- InGa2AlO6 (#146), neutral missing In atom, 40-atom cell, from the pure elements: MACE-MPA-0+D3(BJ) (machine-learned potential) formation energy 7.8 eV
- SnSi4C5 (#160), neutral Sn on the Si site (site 4 of 4), 40-atom cell, from the pure elements: PBEsol formation energy 2.5 eV
- B2 IrAl (#221), neutral missing Ir atom, 32-atom cell, Ir-rich: LDA formation energy 1.3 eV
- Si4CGe3 (Amm2), neutral H interstitial, 32-atom cell, from the pure elements: PET-MAD-S 1.6 (machine-learned potential) formation energy -0.7 eV
- Sb6SSe4Te4 (#8), neutral missing Se atom (3-fold site), 30-atom cell, from the pure elements: rVV10 formation energy 1.5 eV
- Ge2Si5C (I-4), neutral Ge-on-C antisite, 32-atom cell, from the pure elements: PBE formation energy 0.6 eV
- NaLiTa2O6 (#146), neutral missing Ta atom (site 1 of 2), 40-atom cell, from the pure elements: PET-OMat-S (machine-learned potential) formation energy 17.0 eV
- Hf3TaSe7Te (P3m1), neutral Se vacancy (site 5 of 7), 36-atom cell, from the pure elements: PET-OMAD-S (machine-learned potential) (remark: doubtful: it includes the strain energy of another functional's geometry) formation energy 3.3 eV
- W2Mo2S7Te (#156), neutral Mo on the W site (next to 6 S), 36-atom cell, from the pure elements: PET-OMat-S+D3(BJ) (machine-learned potential) formation energy -0.2 eV
- GeSi5N8 (#82), neutral missing Si atom (site 2 of 2), 28-atom cell, from the pure elements: SevenNet-0 (machine-learned potential) formation energy 10.2 eV
- Zr2S3Te (#156), neutral missing Te atom, 24-atom cell, from the pure elements: PET-OMat-S (machine-learned potential) (remark: doubtful: it includes the strain energy of another functional's geometry) formation energy 1.0 eV
- GaAl2N3 (Cm), neutral N vacancy (site 1 of 6), 36-atom cell, from the pure elements: SevenNet-l3i5 (machine-learned potential) formation energy 4.4 eV